{"formula": "CaScSe2(11-20) surface", "sg": "R-3m", "case": "thickness t = 7.9 Å", "xc": "mBEEF", "calculated band gap [eV]": 0.00}
{"formula": "Pd3Ag2Sn", "sg": "Cmmm", "xc": "PBEsol", "incompressibility [GPa]": 152}
{"formula": "Hf3GaN2", "sg": "P63/mmc", "xc": "HSE06", "elastic stiffness c33 [GPa]": 321.6, "elastic stiffness c44 [GPa]": 144.0, "ν (Hill average)": 0.217}
{"formula": "KNaGe2As2(11-20) surface", "sg": "P3m1", "case": "thickness t = 5.7 Å", "xc": "PBEsol", "conduction band minimum below the vacuum level [eV]": 2.62}